Relaxed structures from a DFT study of the etch step (*Si)2(*SiH)Si(NH2) + HF(g) + HF(g) → (*Si)(*SiH)SiF(NH2) + *SiH + HF(g) (HF breaking the Si-Si back bond, with a second HF as the proton's relay) on Si(100)-(2×1), with one NH2 and one H on each dimer, and every NH2 on the same side of the row

They can include metastable forms, forms that only their symmetry keeps from distorting, and reference structures, such as a clean host or a free molecule. Many lattices were held, and may come from another functional. Learned potentials proposed many of the starting structures, and made any amorphous part.

A slab (28 H, 4 N and 56 Si atoms), relaxed in r2SCAN+rVV10 with the first 32 atoms held:
88
Lattice="10.8715 0 0 0 10.8715 0 0 0 25" pbc="T T F"
H 0.806 0.806 6.005
H 6.239 0.804 6
H 1.912 1.912 6.005
H 7.35 1.914 6
H 3.524 3.524 6.005
H 8.957 3.522 6
H 4.63 4.63 6.005
H 10.068 4.632 6
H 0.804 6.239 6
H 6.242 6.242 6.005
H 7.348 7.348 6.005
H 1.914 7.35 6
H 3.522 8.957 6
H 8.959 8.959 6.005
H 4.632 10.068 6
H 10.066 10.066 6.005
Si 0 0 6.928
Si 5.436 0 6.928
Si 2.718 2.718 6.928
Si 8.154 2.718 6.928
Si 0 5.436 6.928
Si 5.436 5.436 6.928
Si 2.718 8.154 6.928
Si 8.154 8.154 6.928
Si 4.077 1.359 8.287
Si 9.513 1.359 8.287
Si 1.359 4.077 8.287
Si 6.795 4.077 8.287
Si 4.077 6.795 8.287
Si 9.513 6.795 8.287
Si 1.359 9.513 8.287
Si 6.795 9.513 8.287
Si 8.13 0.023 9.642
Si 5.46 2.695 9.641
Si 10.848 2.74 9.643
Si 8.177 5.41 9.641
Si 2.696 5.459 9.641
Si 0.021 8.134 9.641
Si 5.413 8.177 9.642
Si 2.738 10.85 9.642
Si 1.356 1.357 10.921
Si 4.078 4.076 10.914
Si 6.796 6.792 10.913
Si 9.513 9.517 10.92
Si 6.798 1.361 11.08
Si 9.509 4.071 11.082
Si 1.357 6.796 11.075
Si 4.075 9.514 11.079
Si 10.866 0.005 12.246
Si 2.725 2.712 12.229
Si 5.443 5.429 12.231
Si 8.162 8.144 12.227
Si 8.162 2.705 12.489
Si 0.006 5.429 12.469
Si 2.717 8.151 12.475
Si 5.44 10.869 12.474
Si 4.01 1.429 13.722
Si 1.448 4.009 13.709
Si 6.727 4.145 13.721
Si 4.155 6.72 13.713
Si 9.442 6.854 13.717
Si 6.87 9.428 13.706
Si 1.288 9.585 13.722
Si 9.59 1.283 13.759
Si 2.217 0.503 14.935
Si 4.923 3.232 14.933
Si 7.635 5.951 14.923
Si 10.366 8.651 14.928
Si 0.537 2.233 14.961
Si 3.226 4.952 14.959
Si 5.917 7.671 14.953
Si 8.642 10.339 14.966
H 2.583 0.135 16.338
H 5.296 2.854 16.334
H 8.018 5.572 16.323
H 10.74 8.279 16.332
N 5.407 8.215 16.516
N 0.31 2.752 16.616
N 2.894 5.474 16.59
N 8.126 10.573 16.621
H 2.381 6.345 16.667
H 7.414 0.405 16.783
H 10.539 3.52 16.771
H 6.087 8.751 17.043
H 4.93 7.549 17.112
H 2.445 4.781 17.18
H 0.145 2.034 17.31
H 8.848 10.664 17.324
